- symmetric Σ5 [001] tilt grain boundary on the (210) plane of CsCl-type RuAl containing W in place of Ru, 0.84 solute atoms/nm²: RPBE (remark: not checked against measurements) segregation energy from the same sort of site in bulk RuAl (negative if bound) at the most stable site -1.75 eV